Simulation summary

formula  symmetry  theory  formation energy per atom [eV per atom]
Ti2Ru3Si  Cmmm  r2SCAN  -0.86
NbCuGeSi  #129  r2SCAN  -0.37
Tl3Ce2PuS6  #12  r2SCAN+rVV10  -1.62
Ca4BiTe2I  #139  r2SCAN+rVV10  -1.64